Co1 La4 Sn1 (No. 12) by r2SCAN => Fermi-level density of states 0.71 per eV per atom